First-principles data

Task: estimate the DLPNO-CCSD(T)/CBS//B3LYP-D4 plus ωB97M-V/SMD solvation result for the reaction of OH⁻ with SiF3-CH2OH in water that breaks the Si-C bond (cluster model of an as-made or post-plasma low-k film) (explicit solvation by 3 further H2O, 1 mol dm⁻³ etchant, by an associative mechanism) (remark: this method missed its lab check).
Answer: complexation free energy at 25 °C (reactant complex minus separated reactants) 9.6 kJ mol⁻¹, free energy of TS1 (Si–O formation with H transfer) relative to the isolated reactants at 25 °C 21.6 kJ mol⁻¹, G_rel of the intermediate (adduct, 25 °C, separated reactants as reference) -72.1 kJ mol⁻¹, relative free energy of the second TS (reference: separated reactants), Si–O bond forming and Si–C bond breaking with transfer of H, 25 °C 75.9 kJ mol⁻¹ and Gibbs free energy change from the separated reactants to the product complex at 25 °C -180.6 kJ mol⁻¹

Task: estimate the r2SCAN result for interstitial Ar (Ar_{i}) in wolfram (W) in Im-3m, no. 229 (in equilibrium with argon at 1 bar, assuming no compound precipitates) (remark: not checked against measurements; the small cell strains the interstitial, raising its energy).
Answer: log₁₀ ceq (dissolved Ar atoms per host atom, T = 100 °C) -215.4, log₁₀ ceq (dissolved Ar atoms per host atom, T = 400 °C) -122.4 and log₁₀ ceq (dissolved Ar atoms per host atom, T = 800 °C) -79.3

Task: estimate the HSE06 result for a La atom occupying an Al lattice site adjacent to a La atom occupying an Al lattice site (La_{Al}–La_{Al}) in corundum (aluminum(III) oxide) (charge -1, spin 1/2, about C1 symmetry, nucleus: O with 3 Al at 1.81 to 2.01 Å and 1 La at 2.45 Å, 2.45 Å from the atom with the most spin).
Answer: local p-channel spin population (PAW-sphere projection) 0.013 electrons

Task: estimate the DD-PBE0 on HSE06 geometries result for a C-on-Si antisite adjacent to a Ti atom occupying a Si lattice site (C_{Si}–Ti_{Si}) in 4H-carborundum (4H polytype, charge -1, spin 1/2, on the quasi-cubic site of Si and the quasi-cubic site of Si, about C1 symmetry, nucleus: Si with 4 C at 1.83 to 1.90 Å, 3.16 Å from the atom with the most spin) (remark: the isotropic part lacks core polarization).
Answer: isotropic ²⁹Si hyperfine parameter A_iso -41.6 MHz and anisotropic HF interaction constant b for ²⁹Si (defined by A∥ = a + 2b) -2.13 MHz

Q: What does r2SCAN+rVV10 with PBEsol's Born charges and ε∞ give for anatase TiO2 with 1 Pb for Ti and 2 Ta for Ti in 16 formula units (lowest arrangement found, stress-free, space group P1, the ideal anatase cell's axes a ≤ b, single domain at 0 K and fixed strain) (remark: this method missed its lab check; the cell is polar, so this may be a frozen ferroelectric's response)?
A: The directionally averaged static relative permittivity εr is 36.2, the εa(0) is 39.4, the static dielectric constant along b is 46.6 and the static dielectric tensor component εcc is 22.7.

Task: estimate the ωB97M-V/SMD//B3LYP-D4 result for the wet-etch step in which aqueous HF2⁻ breaks the Si-N bond of the SiBN cluster model SiF3-NHBH2 (explicit solvation by 3 further H2O, 1 mol dm⁻³ etchant, by an associative mechanism) (remark: this method missed its lab check; in ωB97M-V/SMD it lies below a neighboring minimum, so is no barrier from that side).
Answer: ΔG of TS2 vs. separated reactants (H transfer, 25 °C) 27.5 kJ mol⁻¹ and Gibbs energy of the third transition state relative to the separated reactants (Si-O forms and Si-N breaks, 25 °C) 17.6 kJ/mol

Q: What does G0W0@ωB97X-D3(BJ)//ωB97X-D3(BJ) give for gaseous GeMeBr2 (name: dibromo(methyl)germanium) (remark: not checked against measurements)?
A: The negative of the energy of occupied level 7 relative to vacuum, counted from the highest, degenerate levels grouped is 12.6 eV, the negative of the energy of occupied level 8 relative to vacuum, counted from the highest, degenerate levels grouped is 12.6 eV, the negative of the energy of occupied level 9 relative to vacuum, counted from the highest, degenerate levels grouped is 15.2 eV, the negative of the energy of occupied level 10 relative to vacuum, counted from the highest, degenerate levels grouped is 16.5 eV, the negative of the energy of occupied level 11 relative to vacuum, counted from the highest, degenerate levels grouped is 17.1 eV and the negative of the energy of occupied level 12 relative to vacuum, counted from the highest, degenerate levels grouped is 23.2 eV.

Task: estimate the LAK on r2SCAN geometries result for the 108 O atoms in amorphous In-Ga-O with In:Ga = 1:2 (pristine, quenched model 8) (remark: such values missed their lab check; a learned potential made the glass).
Answer: mean absolute C_Q(¹⁷O) (all sites) 4.50 MHz, mean abs(C_Q) of ¹⁷O (3 sites, O–metal CN = 2) 4.43 MHz, mean abs(C_Q) of ¹⁷O (87 sites, O–metal CN = 3) 4.85 MHz and mean abs(C_Q) of ¹⁷O (18 sites, O–metal CN = 4) 2.80 MHz

Task: estimate the PBEsol on HSE06 geometries result for a S atom occupying an O lattice site adjacent to a Ta atom occupying a Hf lattice site (S_{O}–Ta_{Hf}) in monoclinic hafnium(IV) oxide (charge 0, spin 1/2, on the O site with 3 Hf at a mean 2.08 Å, about C1 symmetry, nucleus: O with 1 Ta at 2.11 Å and 3 Hf at 2.15 to 2.24 Å, 2.11 Å from the atom with the most spin).
Answer: isotropic ¹⁷O hyperfine constant A_iso 0.29 MHz, ¹⁷O anisotropic hfi parameter (A∥ − a)/2 -3.00 MHz, CQ(¹⁷O) 1.01 MHz and Voronoi atomic spin population ρ 0.029 electrons

Task: estimate the PBEsol result for B migration along the coincidence-lattice interface of Cu(111) with Si-terminated 3C-SiC(111) (periodic interface cell with 13:9 surface cells, 13.9° between the lattices, SiC strain -1.4% × -1.4%) (remark: the same calculation in r2SCAN missed its lab check; an idealized interface).
Answer: energy of substitutional B relative to the lowest-energy B configuration there 0.38 eV and excess energy of B on an interstitial site over the most favorable B configuration there 0.00 eV

Task: estimate the transition-state theory on RPBE with r2SCAN+rVV10's prefactor result for an Y adatom on Pt(111) (remark: the same calculation in r2SCAN+rVV10 missed its lab check on barriers; only a scale, as the barrier is under 3 kT).
Answer: surface-diffusion hop rate per path, lowest-barrier direction, 400 °C 1.9e+11 s⁻¹

Task: estimate the r2SCAN result for polar orthorhombic (Pca21) ZrO2 with Ga on 6.25% of the cation sites and compensating vacancies on 1.56% of the O sites ((111) film at -1% biaxial strain, one quasi-random Zr30Ga2O63 cell, lowest unconstrained path found for polarization reversal in 32 formula units) (remark: not checked against measurements; the polar phase is strongly distorted).
Answer: barrier height for polarization switching 16.2 meV per formula unit

Task: estimate the optB88-vdW on rev-vdW-DF2 geometries result for an ordered monolayer of the carboxylic acid C5H10O2 (R-COOH → RCOO* + ½ H2, R = butyl) on clean θ-TaN(0001) (Ta-terminated) (remark: not checked against measurements; the uncoated surface has a lower, rebuilt form; a small difference, which magnifies errors; at one density or more, a carboxylate has bent over, and binds through its carbon too).
Answer: energy change per molecule added on taking the packing density from 3.84 to 4.48 per nm² (negative if energy is released) -2.5 eV and energy change per molecule added on taking the packing density from 4.48 to 5.38 per nm² (negative if energy is released) -1.8 eV

Task: estimate the G0W0@ωB97X-D3(BJ)//ωB97X-D3(BJ) result for gaseous Si(NEtMe)(OMe)2 (name: (ethylmethylamido)dimethoxosilicon) (remark: not checked against measurements).
Answer: negative of the energy of occupied level 13 relative to vacuum, counted from the highest, degenerate levels grouped 14.2 eV, negative of the energy of occupied level 14 relative to vacuum, counted from the highest, degenerate levels grouped 14.8 eV, negative of the energy of occupied level 15 relative to vacuum, counted from the highest, degenerate levels grouped 15.3 eV, negative of the energy of occupied level 16 relative to vacuum, counted from the highest, degenerate levels grouped 15.8 eV, negative of the energy of occupied level 17 relative to vacuum, counted from the highest, degenerate levels grouped 16.3 eV and negative of the energy of occupied level 18 relative to vacuum, counted from the highest, degenerate levels grouped 16.4 eV

Task: estimate the PBEsol ΔSCF on r2SCAN+rVV10 geometries result for a C atom (in C3H7O2V; bonded to H, O and 2 C) of the adsorbed product of the step O-H* + O-VO(OiPr)2* → (O)2VO(OiPr)* + iPrOH (earlier: VO(OiPr)3 binds at O-H and loses OiPr as iPrOH) on OH-terminated amorphous SiO2 (4.1 OH nm⁻²) (at a coverage of 0.69/nm²) (remark: not checked against measurements; one small patch, and a learned potential made the glass; the surface is metastable, as it has a lower form; the product may have lower forms).
Answer: core-level C 1s binding-energy shift (relative to C bonded to H, O and 2 C in gaseous VO(OiPr)3) 0.52 eV

Task: estimate the RPBE result for ordered Co-for-Ru substitution (1 per 16 Ru sites) in elemental ruthenium (Ru) in P63/mmc, no. 194 (charge-neutral Ru15Co cell with P-6m2 symmetry, under [0001] uniaxial tensile stress, remaining stresses zero) (remark: not checked against measurements; may be of another magnetic state; earlier instabilities weren't tested; the pure host has one before its peak).
Answer: theoretical tensile strength, taken at the first true-stress peak 35.3 GPa, critical engineering strain εc at peak tensile stress 10 % and ideal tensile strength change (σ_alloy − σ_host)/σ_host -11.4 %

Task: estimate the PBEsol result for ferroelectric Pca21-phase HfO2 with uncompensated V_O (3.12% of O sites) ((111) thin film, ε_biaxial = 0%, Hf32O62 supercell, coherent switching by interchange of the polar and spacer layers) (remark: the same calculation in r2SCAN+rVV10 missed its lab check; another path to the same state is lower; real films switch at far lower fields).
Answer: forward-switching intrinsic Ec, from the steepest gradient of the energy–polarization path 17.6 MV/cm and ideal coercive field from the steepest point of the switching energy profile, backward 13.9 MV/cm

Task: estimate the r2SCAN ΔSCF on r2SCAN+rVV10 geometries result for a C atom (bonded to 3 H and N; C-N 1.50 Å) of intact adsorbed Ta(NMe2)5 on clean (0001) surface of β-Si3N4 (at a coverage of 0.67/nm²) (remark: its lab check passed, but had no case like this; the surface is metastable, as it has a lower form; at best metastable, as a reacted form is lower).
Answer: C 1s core-level binding energy (CLBE, from the surface's pre-adsorption vacuum level, aligned to one measured peak) 290.39 eV

Task: estimate the ωB97X-D3(BJ) result for the gas-phase ligand-exchange reaction ZrCl4 + Zn(C2H5)2 → Zr(C2H5)Cl3 + Zn(C2H5)Cl.
Answer: reaction entropy ΔSr (298 K, 1 bar) 15.2 J/(mol K)

Q: What does DD-PBE0 give for an O vacancy in amorphous In-Ga-Zn oxide (In:Ga:Zn = 1:2:1) (mean over sites) (remark: a learned potential made the glass; not checked against measurements)?
A: The charge-state transition level (2+/0) under the CBM is 0.56 eV and the EC − ε(+2/0) after any downhill hop in each charge state is 0.25 eV.

Task: estimate the ωB97M-V/SMD//B3LYP-D4 result for the aqueous Si(OH)2F-OSi(OH)3 + F⁻ reaction (Si–O cleavage, SiO2 cluster model) (no extra explicit H2O, [etchant] = 1 M, associative mechanism) (remark: this method missed its lab check; with so few waters the barrier may be far off).
Answer: overall free-energy barrier ΔG‡ (25 °C, largest climb from the reactants or any earlier minimum) 67.9 kJ mol⁻¹ and log10 of the pseudo-first-order Eyring rate constant per bond in s⁻¹ at 25 °C and 1 mol/L etchant 0.9

Q: What does LAK on r2SCAN geometries give for an O atom (bonded to 1 In and 2 Ga; 2.80 Å from the defect) at interstitial H (charge +1; as a hydroxyl; nearest metals Ga at 2.4 Å, Ga at 2.6 Å, In at 2.6 Å, Zn at 2.8 Å and In at 3.3 Å) in amorphous 1:4:1 indium-gallium-zinc oxide (remark: such values missed their lab check; a learned potential made the glass; includes a lasting rearrangement of the glass)?
A: The C_Q (e²qQ/h) of ¹⁷O is 5.64 MHz.

Task: estimate the binary-encounter-Bethe (BEB) theory on G0W0 levels//ωB97X-D3(BJ) result for gaseous RuMeF2 (name: difluoro(methyl)ruthenium) (remark: not checked against measurements).
Answer: electron-impact total ionization cross section (TICS) at 10 eV 0.0100 Å², electron-impact total ionization cross section (TICS) at 12 eV 0.262 Å², electron-impact total ionization cross section (TICS) at 15 eV 1.09 Å², electron-impact total ionization cross section (TICS) at 20 eV 3.40 Å², electron-impact total ionization cross section (TICS) at 30 eV 6.78 Å² and electron-impact total ionization cross section (TICS) at 50 eV 9.83 Å²

Task: estimate the r2SCAN+rVV10 result for an antiparallel bilayer of MgBr2 on ZrSe2 with its upper layer shifted 1/6 of the cell's long diagonal from AbC CbA stacking (sites lettered from the bottom, anions upper-case, strained to a shared lattice, AbC AcB at 1/3) (remark: not checked against measurements).
Answer: total energy relative to the AbC AcB stacking 39.57 meV per unit cell, interlayer distance between facing atomic planes 3.581 Å and dipole potential step (upper vacuum relative to lower vacuum) 108.7 mV